DFT results

compound, method, remark, doublet-minus-quartet energy [kJ mol⁻¹]
gaseous Ir(CH3O)2F4, PW6B95-D3(BJ)//ωB97X-D3(BJ), "the doublet is spin-contaminated, so the true gap may be twice this; strong spin-orbit coupling is left out", 23.6